DFT results

As1 Nd1 Te1 [#62] by r²SCANh (remark: 4f moments left out) => net moment 0.00 μB/atom
Sb4 Te7 Zn1 [#164] by vdW-DF3-opt2 => net moment 0.00 μB/atom
Cs2Cu2TiSe4 [P42/mcm] by r²SCAN+rVV10 => net moment 0.00 μB/atom
La2Ni2I [P63/mmc] by r²SCAN+rVV10 => net moment 0.00 μB/atom
F8 Mn3 Tl2 [#12] by r²SCAN+U+rVV10 (remark: the magnetic order is undecided) => net moment 1.15 μB/atom
full-Heusler Sr₂AuBi by r²SCAN+rVV10 => net moment 0.00 μB/atom
Ba1 Bi1 K1 O6 W1 [#216] by r²SCAN+rVV10 => net moment 0.00 μB/atom
Cu1 Ho1 S2 [#62] by r2SCAN (remark: 4f moments left out) => net moment 0.00 μB/atom